Simulation summary

compound, system, functional, remark, result, experiment
Ni(111) on Ga2O3(11−20) (corundum structure), -, r2SCAN+rVV10 with HSE06 band edges, -, barrier height ΦBn 1.01 eV, "Ni on Ga2O3: Schottky barrier for electrons = 1.13 eV (film, XPS)"
4H-CdBr2(0001)/hexagonal BN(0001) heterostructure, -, r2SCAN+rVV10 with HSE06 band edges, -, ΔEv (CdBr2 relative to BN) -1.05 eV; ΔEc (CdBr2 relative to BN) -2.68 eV, -
cubic Xe(100)/orthorhombic Sb2Se3(100) heterostructure, -, r2SCAN+rVV10 with HSE06 band edges, -, ΔEv (Xe relative to Sb2Se3) -2.60 eV; ΔEc (Xe relative to Sb2Se3) 3.03 eV, -
Cl interstitial at the NiSi/Si interface with NiSi(001) ∥ Si(001), sheet concentration of 1.12×10¹⁴ atoms/cm², HSE06, another sort of site lies lower; the contact is strongly strained; an idealized interface; the same calculation in r2SCAN failed its lab check, ΔE (interstitial in Si bulk minus main interface site) 2.90 eV; energy at an interstitial site in the interface with respect to the main interfacial site 0.00 eV; E(interstitial in NiSi bulk) − E(main interface site) 5.09 eV, -
orthorhombic BaPd(010) on top of cubic ZnSe(100), -, r2SCAN+rVV10, this method failed a lab check: work of separation, ideal work of separation 1.27 J/m^2, -
InGaSb (18.75% In)/InAs heterojunction on a (001) InAs substrate, -, HSE06 + spin-orbit coupling, -, ΔEc (InAs relative to In0.1875Ga0.8125Sb) -0.811 eV; ΔEv (In0.1875Ga0.8125Sb relative to InAs) 0.672 eV; computed Eg(In0.1875Ga0.8125Sb) 0.439 eV; computed Eg(InAs) 0.300 eV, -
R3c LiNbO3(11-20) on P42/mnm MgF2(100), -, r2SCAN+rVV10, -, ideal work of separation 2.03 J/m^2; minimum interfacial distance 1.84 Å; interface dipole Δ -0.46 eV, -
ML WS2 contacted by Tl(10-10), -, r2SCAN+rVV10 with HSE06 band edges, "this method failed a lab check: a barrier's change between two contacts, against spectra", barrier height ΦBn 0.328 eV; barrier height ΦBp 1.738 eV, -
HfNi2Ga/Si(001) Schottky contact, -, r²SCAN, -, specific interfacial energy 0.35 J/m^2, -
cubic Fe(111) on top of hexagonal CdS(10-10), -, r2SCAN+rVV10, this method failed a lab check: work of separation, ideal work of separation 1.95 J/m^2, -
rhombohedral GeSb2Te4(0001) on top of hexagonal Al5C3N(0001), -, r2SCAN+rVV10, -, ideal work of separation 0.37 J/m^2; minimum interfacial distance 3.15 Å; interface dipole Δ 0.46 eV, -
Pt(001) on Al-ended LiAlO2(101) (γ-LiAlO2 structure), -, r2SCAN+rVV10 with HSE06 band edges, -, barrier height ΦBn 4.05 eV, -